Task: estimate the DFT-r2SCAN result for a Cu5Co2(100) slab (Immm) (6.1 Å film).
Answer: surface energy σ 1.91 J/m^2

Q: What does PET-OMat-S (machine-learned potential) give for a WTa5(110) slab (P4/mmm) (4.6 Å film)?
A: The surface energy σ is 2.38 J/m^2.

Q: What does SevenNet-l3i5 (machine-learned potential) give for the (10-10) surface of Zr3NiCu2Al3 (P-62m) (11.2 Å film)?
A: The surface energy σ is 1.71 J/m^2.

Q: What does r2SCAN+SOC give for a Sn2InAg(110) slab (P4/mmm) (11.7 Å film)?
A: The surface energy σ is 0.38 J/m^2.

Q: What does r2SCAN+rVV10 give for an Al4Ni2NbTa(010) slab (Cm) (5.6 Å film)?
A: The surface energy σ is 2.20 J/m^2.

Task: estimate the MACE-MPA-0 (machine-learned potential) result for the (010) surface of Fe2GeO5 (Cmcm) (9.8 Å film).
Answer: surface energy σ 0.92 J/m^2

Q: What does DFT-HSE06 give for a ZnSeF(100) slab (C2) (17.0 Å film)?
A: The surface energy σ is 0.31 J/m^2.

Task: estimate the DFT (LDA) result for an In4Ag(110) slab (I4/mmm) (7.0 Å film) (remark: doubtful: it includes the strain energy of another functional's geometry).
Answer: surface energy σ 0.59 J/m^2

Task: estimate the DFT-r2SCAN result for a VZnInF6(11-20) slab (P312) (8.0 Å film).
Answer: surface energy σ 0.34 J/m^2

Task: estimate the DFT-r2SCAN result for the (101) surface of Ir5Pt (P4/mmm) (10.6 Å film).
Answer: surface energy σ 2.68 J/m^2

Q: What does SG4 give for the (100) surface of TaNbNi (Fddd) (5.0 Å film) (remark: doubtful: it includes the strain energy of another functional's geometry)?
A: The surface energy σ is 2.76 J/m^2.

Q: What does SevenNet-l3i5 (machine-learned potential) give for a LaPTe(010) slab (Pnma) (10.1 Å film)?
A: The surface energy σ is 0.56 J/m^2.

Q: What does DFT-r2SCAN give for an OsHfAs(10-10) slab (P-62m) (16.9 Å film)?
A: The surface energy σ is 2.05 J/m^2.

Q: What does DFT-HSE06 give for a SnZn2Ag2(100) slab (P4/mbm) (3.9 Å film) (remark: doubtful: it includes the strain energy of another functional's geometry)?
A: The surface energy σ is 0.66 J/m^2.

Task: estimate the DFT-HSE06 result for the (010) surface of Sr2FeNbO6 (P21/c) (8.3 Å film) (remark: not the ground state).
Answer: surface energy σ 1.16 J/m^2

Q: What does r2SCAN+D3(BJ)-ATM+SOC give for a WMg3N3(001) slab (Cmcm) (8.9 Å film)?
A: The surface energy σ is 1.30 J/m^2.